We ran r2SCAN on the V_Si-Zr_Si complex in alpha-quartz SiO2 (defect charge of 0) and found that its net Bader charge of one oxygen atom located 1.1 Å from the centre of the defect is -0.13 e, its net Bader charge of one oxygen atom located 1.6 Å from the centre of the defect is -0.77 e, its net Bader charge of one oxygen atom located 1.8 Å from the centre of the defect is -0.73 e, its net Bader charge of one oxygen atom located 1.9 Å from the centre of the defect is -1.48 e, its net Bader charge of one oxygen atom located 3.0 Å from the centre of the defect is -1.49 e and its O Bader charge (mean of 2 atoms, 3.1 Å from defect centre) is -1.42 e.
When a surface O atom (bonded to H and Al, and to Si of the adsorbate; donating an H bond to Cl; 0.5 Å below the adsorbate-free surface's top heavy atom) beside reacted SiMe2Cl2 (split into C2H6ClSi (on O) and Cl (with no bond to the surface)) on amorphous Al2O3 surface at a coverage of 7.2 OH per nm² (0.90 nm⁻² coverage) is calculated with r2SCAN on r2SCAN+rVV10 geometries (remark: one small patch, and a learned potential made the glass; the surface is metastable, as it has a lower form; other products may be lower), the O Bader charge (ground state) is -1.54 e and the q_Bader(O) with the core hole (hole charge included) is -0.93 e.
When a surface O atom (bonded to 2 H and Hf; donating an H bond to O; 0.1 Å above the adsorbate-free surface's top heavy atom) beside reacted HI (split into I (on Hf) and H (on O)) on hydroxylated monoclinic HfO2(-111), with 2.3 terminal OH and 2.3 bridging OH per nm² (coverage 0.76 per nm²) is calculated with r2SCAN on r2SCAN+rVV10 geometries (remark: other products may be lower), the O Bader charge (ground state) is -1.32 e and the q_Bader(O) with the core hole (hole charge included) is -1.03 e.
We ran r2SCAN on the F_O-Al_Zr complex in monoclinic ZrO2 (O site (3 × Zr, 2.05–2.16 Å), q = 0) and found that its net Bader charge of one oxygen atom located 3.0 Å from the centre of the defect is -1.44 e, its net Bader charge of one zirconium atom located 3.2 Å from the centre of the defect is 2.67 e, its net Bader charge of one oxygen atom located 3.3 Å from the centre of the defect is -1.36 e, its net Bader charge of one oxygen atom located 3.4 Å from the centre of the defect is -1.30 e, its net Bader charge of one oxygen atom located 3.6 Å from the centre of the defect is -1.35 e and its net Bader charge of one oxygen atom located 3.7 Å from the centre of the defect is -1.30 e.